S substituting for one Co atom at a depth of 0.1 Å in Co/Si-terminated CoSi(100) (S relaxes off the site) was studied in rev-vdW-DF2 (remark: metastable, as the impurity lies lower away from the site), where its z(S) − z(top atoms of clean surface) equals 1.06 Å, its shift of S from its lattice site equals 1.85 Å, its nearest S–Co separation equals 2.29 Å, its nearest S–Si separation equals 2.30 Å, its q_Bader(S) equals -0.93 e and its maximum displacement of the host atoms equals 0.18 Å.